YWN3 (001) surface (space group C2/c), film thickness 8.7 Å / GGA-PBEsol / surface energy: 1.65 J/m²
Pd7Au (space group Fm-3m), Ni substituting for Pd (next to 2 Au and 10 Pd), 1 in 28 / MS1 / density of states within about 0.4 eV of the Fermi level: 1.165 states/eV per atom / spin polarisation near the Fermi level: -27.15 % / largest spin moment on one atom: 1.366 μB
Ti2CuAu3 (space group P4mm) / r2SCAN meta-GGA / volume: 16.0 Å³ per atom
Cu2ZnGeTe4 (space group I-4), In substituting for Ge, 1 in 5 / r2SCAN+D3(BJ)-ATM (remark: doubtful) / substitution energy: -0.97 eV